DFT results

Within PBEsol on HSE06 geometries, substitutional Zn in Si (charge 0, spin 1, about C3v symmetry, nucleus: Si with 4 Si at 2.33 to 2.36 Å, 3.95 Å from the atom with the most spin, mean of 3 alike) (remark: the ground state is unsure; sensitive to the k-mesh) is found to have a Voronoi atomic spin population ρ of 0.013 electrons.

Within PBEsol on HSE06 geometries, Cu on Si's site in zinc-blende SiGe [F-43m] (an ordered alloy, charge 0, spin 1/2, about Cs symmetry, nucleus: Cu with 4 Ge at 2.33 to 2.39 Å, part of the defect, 2.39 Å from the atom with the most spin) (remark: not the lowest state that a search found; not HSE06's ground state; probably depends on the cell's size; a mean over unlike nuclei or directions; sensitive to the k-mesh) is found to have a Voronoi atomic spin population ρ of 0.131 electrons.

A complex of P incorporated on the Si sublattice and Mg incorporated on the Si sublattice in α-quartz SiO2 (charge 0, spin 1/2, about C1 symmetry, nucleus: Si with 4 O at 1.60 to 1.65 Å, 1.65 Å from the atom with the most spin) was studied in HSE06 (remark: HSE06, which gave the structure, may spread the hole too far), where its Voronoi atomic spin population ρ equals -0.005 electrons, its PAW-sphere s spin population of the atom equals -0.004 electrons, its p-projected spin magnetization within the atom's PAW sphere equals -0.008 electrons and its d contribution to the site's PAW-sphere spin magnetisation equals 0.002 electrons.

Within r²SCAN on HSE06 geometries, Ta incorporated on the Hf sublattice in monoclinic HfO2 [P21/c, no. 14] (charge 0, spin 1/2, about C1 symmetry, nucleus: Hf with 7 O at 2.04 to 2.24 Å, 3.42 Å from the atom with the most spin) is found to have a Voronoi atomic spin population ρ of 0.011 electrons.

Within HSE06, Ni incorporated on the Si sublattice in 4H-SiC (4H polytype, charge +1, spin 1/2, on the hexagonal site of Si, about Cs symmetry, nucleus: Ni with 4 C at 1.92 to 1.94 Å, part of the defect and with the most spin) is found to have a Voronoi atomic spin population ρ of 0.784 electrons, a PAW-sphere s spin population of the atom of 0.003 electrons, a p-projected spin magnetization within the atom's PAW sphere of 0.033 electrons and a d contribution to the site's PAW-sphere spin magnetisation of 0.693 electrons.

Within r²SCAN on HSE06 geometries, a vacancy of Ga in zinc-blende GaP [F-43m] (charge -2, spin 1/2, about C3v symmetry, nucleus: Ga with 4 P at 2.33 to 2.40 Å, 5.8 Å from the atom with the most spin, mean of 3 alike) is found to have a Voronoi atomic spin population ρ of 0.011 electrons.

Ta at an interstitial site in β-Si3N4 (charge -2, spin 1/2, about C1 symmetry, nucleus: Si with 4 N at 1.83 to 1.93 Å, 2.85 Å from the atom with the most spin) was studied in r²SCAN on HSE06 geometries (remark: a lower, rearranged state exists), where its Voronoi atomic spin population ρ equals 0.012 electrons.

Ti on Si's site in Si2N2O [Cmc21] (charge -1, spin 1/2, about C1 symmetry, nucleus: Si with 1 O at 1.64 Å and 3 N at 1.67 to 1.75 Å, 2.99 Å from the atom with the most spin) was studied in DD-PBE0 on HSE06 geometries, where its Voronoi atomic spin population ρ equals 0.005 electrons.

Fe incorporated on the Hf sublattice in ordered Hf0.5Zr0.5O2 [Pc, no. 7] (polar orthorhombic phase, Hf and Zr in alternate (001) planes, charge 0, spin 3, about C1 symmetry, nucleus: Fe with 6 O at 2.03 to 2.09 Å, part of the defect and with the most spin) was studied in r²SCAN on HSE06 geometries (remark: a lower, rearranged state exists), where its Voronoi atomic spin population ρ equals 4.188 electrons.

A complex of the N vacancy and P incorporated on the N sublattice in GaN (charge 0, spin 1/2, about Cs symmetry, nucleus: P with 4 Ga at 2.21 to 2.26 Å, part of the defect, 3.57 Å from the atom with the most spin) was studied in DD-PBE0 on HSE06 geometries, where its Voronoi atomic spin population ρ equals -0.004 electrons.